{"compound": "monoclinic HfO2", "space_group": "P21/c", "system": "interstitial F, net spin 2 μB at charge +1 and 1 μB at charge 0, in a metastable form at charge +1", "method": "DFT-HSE06", "remark": "the same atoms are lower as another defect; such values missed their lab check", "effective harmonic phonon energy of the q = +1 potential energy curve in the +1/0 configuration coordinate diagram [meV]": 24, "E_rel (q = 0, from the q = +1 geometry) [eV]": 1.23, "Huang–Rhys factor on the q = 0 potential energy surface, starting from the q = +1 structure": 38, "effective harmonic phonon energy of the q = 0 potential energy curve in the +1/0 configuration coordinate diagram [meV]": 27, "FWHM at 0 K of the luminescence from electron capture by a centre of charge +1 [eV]": 0.53}
{"compound": "low quartz (SiO2)", "system": "Ga_Si, total magnetization (μB): 1 for q = 0, 0 for q = -1", "method": "DFT-r2SCAN", "remark": "such values missed their lab check", "effective harmonic phonon energy of the q = 0 potential energy curve in the 0/-1 configuration coordinate diagram [meV]": 37, "E_rel (q = -1, from the q = 0 geometry) [eV]": 0.60, "Huang–Rhys factor on the q = -1 potential energy surface, starting from the q = 0 structure": 9.0, "effective harmonic phonon energy of the q = -1 potential energy curve in the 0/-1 configuration coordinate diagram [meV]": 43, "FWHM at 0 K of the luminescence from electron capture by a centre of charge 0 [eV]": 0.55}
{"compound": "ordered Hf0.5Zr0.5O2", "space_group": "Pc", "system": "Y_Hf, μ_tot(q = +1) = 2 μB, μ_tot(q = 0) = 1 μB, q = 0 in a metastable atomic configuration", "method": "DFT-r2SCAN", "remark": "the same atoms are lower as another defect; one charge would lose its carrier to a band; such values missed their lab check", "effective harmonic phonon energy of the q = +1 potential energy curve in the +1/0 configuration coordinate diagram [meV]": 22, "E_rel (q = 0, from the q = +1 geometry) [eV]": 0.78, "Huang–Rhys factor on the q = 0 potential energy surface, starting from the q = +1 structure": 20, "effective harmonic phonon energy of the q = 0 potential energy curve in the +1/0 configuration coordinate diagram [meV]": 29, "FWHM at 0 K of the luminescence from electron capture by a centre of charge +1 [eV]": 0.42}
{"compound": "InGaZnO4", "space_group": "P2/m", "system": "Se_O, cation-ordered structure, O site coordinated by 1 Ga + 3 In, average distance 2.15 Å, total magnetic moment 1 μB for q = +1 and 0 μB for q = 0, metastable configuration for q = +1", "method": "DFT-r2SCAN", "remark": "one charge is never the lowest (negative U); such values missed their lab check", "effective harmonic phonon energy of the q = +1 potential energy curve in the +1/0 configuration coordinate diagram [meV]": 20, "E_rel (q = 0, from the q = +1 geometry) [eV]": 0.68, "Huang–Rhys factor on the q = 0 potential energy surface, starting from the q = +1 structure": 20, "effective harmonic phonon energy of the q = 0 potential energy curve in the +1/0 configuration coordinate diagram [meV]": 26, "FWHM at 0 K of the luminescence from electron capture by a centre of charge +1 [eV]": 0.42}